First-principles data

Formula & Space group & Theory & Remark & Highest Γ-point phonon frequency [1/cm] \\
\hline
CoFe2Mn2 & R3m, rhombohedral & PBEsol & without LO-TO splitting & 296 \\
TiV2 & I4/mmm & PBEsol & without LO-TO splitting & 267 \\